Calculated properties

[r2SCAN] S segregated at the Σ3 (111)[1-10] symmetric tilt grain boundary in fcc Ir, areal solute density 1/0.77 nm⁻² (remark: not checked against measurements): free-surface segregation energy from a substitutional site in bulk Ir (negative if bound) (solute at its most stable site on either fracture surface) = -5.01 eV